According to PET-MAD-S 1.6 (machine-learned potential), W4SnMo3S16 (space group P-6m2, #187) (remark: doubtful: it includes the strain energy of another functional's geometry) has an energy of mixing from WMoS4 and WSnS4 in the P-6m2 structure of 60.23 meV/atom.
At the DFT-LDA level, W4Sn3MoS16 (space group P-6m2, #187) (remark: doubtful: it includes the strain energy of another functional's geometry) shows an energy of mixing from WMoS4 and WSnS4 in the P-6m2 structure of 61.05 meV/atom.